Simulation summary

F5 Rb1 Sb1 [P1, #1]; r2SCAN; formation enthalpy -2.74 eV/atom
calcium nickel gallium arsenide (Ca<sub>2</sub>Ni<sub>4</sub>GaAs<sub>3</sub>) [P-4m2, #115]; r2SCAN; formation enthalpy -0.70 eV/atom